Na₃CmI₆ [C2] / HSE06 / theoretical minimum vertical gap between the valence and conduction bands: 4.23 eV / theoretical energy gap including spin-orbit interaction: 3.59 eV